Computed values

compound & symmetry & functional & remark & net magnetic moment μ [Bohr magnetons per atom] \\
\hline
CsCu₂Sb & P42₁2, #90 & vdW-DF3-opt2 & - & 0.00 \\
Tl₃TaO₄ & Pmn2₁, #31 & HSE06 & - & 0.00 \\
Ti₄Re₂O & Fd3̄m, #227 & r2SCAN & - & 0.00 \\
nickel(II) metavanadate & C2/m, #12 & r2SCAN+U & the magnetic order is undecided & 0.00 \\